| formula | symmetry | system | method | result |
|---|---|---|---|---|
| Ca2Au2Cu3 | C2/m | +2.4% uniaxial strain along [001], other dimensions held | BEEF-vdW | near-Fermi-level density of states (DOS, window half-width ≈ 0.2 eV) 0.317 states/eV per atom |
| Zr2NiGeSi | #12 | - | GGA-PBEsol | lowest ω_opt(Γ) (< 0 if imaginary) 87.94 cm⁻¹ |
| Ga2SbB2As5 | #8 | on the lattice of Ga2AlB2As5 | r²SCAN | average distance from each atom to its closest neighbor 2.223 Å; average nearest-neighbor distance at the 4-coordinate Sb site 2.716 Å |
| SrScPt2Ga2 | #164 | - | r²SCAN | near-Fermi-level density of states (DOS, window half-width ≈ 0.2 eV) 0.543 states/eV per atom; Hill shear modulus 30.44 GPa; VRH-averaged elastic modulus E 81.79 GPa; C11 168.2 GPa; C12 98.06 GPa; C13 49.96 GPa |
| AgAuZnSiS4 | I-4 | +2% biaxial strain in the (001) plane, other dimensions held | GGA-PBEsol | ΔE vs. the undeformed cell 7.188 meV per atom; average in-plane normal stress (+ tensile, − compressive) 2.860 GPa |
| CoNi5 | P4/mmm | - | optB86b-vdW | near-Fermi-level density of states (DOS, window half-width ≈ 0.2 eV) 1.383 states/eV per atom; degree of spin polarisation around E_F -75.80 %; maximum spin magnetic moment on a single atom 1.655 μB |
| Na2CdGeSe3Te | #8 | - | r²SCAN | electron effective mass m* 0.19 m0 |
| CeIr3B | #221 | - | SevenNet-l3i5 (machine-learned potential) | polycrystalline P-wave velocity 4.014 km/s; transverse elastic wave velocity in the polycrystal 1.564 km/s; Θ_D (elastic) 210.8 K |
| Ni7Sn | P-6m2 | on the lattice of Ni7Ge | PBEsol+DMFT | max. long-lived d moment (PM state) 0.276 μB; max. instantaneous d moment 1.036 μB; quasiparticle mass enhancement 1/Z 1.885 |
| CaAuCd3 | I4mm | - | HSE | average volume per atom 24.5 Å³ per atom |
| Sn6Al2PN | C2/m | - | r²SCAN | crystallographic density D_x 6.127 g cm⁻³; average distance from each atom to its closest neighbor 2.637 Å; a 11.45 Å; unit-cell edge length b 3.500 Å; lattice parameter c 11.02 Å; conventional unit cell angle β 95.15 degrees |
| Ag3NbSeTe3 | Ima2 | - | DD-RSH-CAM | calculated band gap 2.11 eV |